tetragonal InGaAl2N4 [I-4, #82] (-1.5% (001) biaxial strain) was studied in mBJ, where its calculated electronic band gap equals 3.15 eV.
HgAlSF [P3m1] was studied in rVV10, where its average volume per atom equals 23.6 A^3/atom.
Hf2S [P-3m1] was studied in r²SCAN+SOC, where its E<sub>form</sub> equals -1.15 eV atom⁻¹.
Within r²SCAN, Mn<sub>2</sub>CoAl [F-43m] (remark: without LO-TO splitting) is found to have a highest Γ-point phonon frequency of 338 cm-1.
TiPdPb [F-43m] was studied in r²SCAN, where its average electron effective mass equals 0.92 m_e.
rock-salt AlP [Fm-3m] was studied in r²SCAN (remark: doubtful), where its DOS near E<sub>F</sub> (about ±0.4 eV) equals 0.253 states/eV per atom.
HgZn4TeS4 [P1] was studied in r²SCAN, where its average volume per atom equals 22.3 A^3/atom.
ilmenite-type ZnSiO<sub>3</sub> [R-3] was studied in evGW0@r²SCAN, where its calculated minimum direct band gap equals 7.037 eV.
SrAg<sub>2</sub>Al [R-3m] was studied in LDA, where its E<sub>form</sub> equals -0.28 eV atom⁻¹.
Within PBE0, Li<sub>2</sub>SnGeSe<sub>3</sub>S [Cm] (under biaxial strain of +0.8% in the (100) plane) is found to have a calculated minimum direct band gap of 3.012 eV.
Within PBEsol, NiIr7 [Fm-3m] is found to have a DOS near E<sub>F</sub> (about ±0.2 eV) of 1.087 states/eV per atom, a spin polarisation near the Fermi level of 2.54 % and a maximum local spin moment of 0.888 μ_B.
Within CHGNet 0.3.0+D3(BJ) (machine-learned potential), 2H-SnS<sub>2</sub> [P-3m1] (under biaxial strain of +1.6% in the (10-10) plane, other dimensions fixed) is found to have a lowest optical phonon frequency at Γ (imaginary shown as negative) of 131.2 cm-1.